Formula, System, Method, Remark, Gibbs energy of activation at 25 °C taken as the largest increase from the reactants or any preceding minimum [kJ mol⁻¹]
acid hydrolysis of the Si–O bond in the low-k organosilicate cluster model Si(CH3)2(OH)-OSiH3 by aqueous H3O⁺, "extra explicit waters: 3, etchant: 1 M, mechanism: direct (no adduct), path: alternative to the lowest found", ωB97M-V/SMD//B3LYP-D4, "this method missed its lab check; probably too high, as the hydronium must stay beside the bond", 100.6